Computed values

Within PBE0-D3(BJ)/SMD//B3LYP-D4, the aqueous cleavage of the Si-O bond of Si(OH)3-OHf(OH)3 (a cluster model of a silicate of Hf) by F⁻ (3 further explicit waters, etchant at 1 mol/L, associative path) (remark: this method missed its lab check; includes the metal's uptake of water; the metal may hold too few waters; forms with a further bridge, which can be much lower, were left out) is found to have a ΔG of TS1 for Si-F bond formation at 25 °C with respect to the separate reactants of 9.7 kJ mol⁻¹, a ΔG(INT1, adduct) at 25 °C relative to separated reactants of 3.1 kJ mol⁻¹, a G_rel of the 2nd TS (2 H transfers, T = 25 °C, zero at isolated reactants) of 25.8 kJ mol⁻¹, a relative free energy at 25 °C of the adduct formed as the second intermediate, with the sum of the isolated reactants set to zero of -0.2 kJ mol⁻¹ and a Gibbs free energy of TS3 (Si-O bond cleavage) relative to the separated reactants at 25 °C of 16.5 kJ mol⁻¹.